When antifluorite K₂Se is calculated with BLYP, the calculated VBM–CBM gap is 2.02 eV.